First-principles data

| crystal | space group | method | DOS within ~0.2 eV of E$_F$ [states/eV per atom] |
|---|---|---|---|
| TaCu$_6$Al | P4/mmm, no. 123 | PBEsol | 0.627 |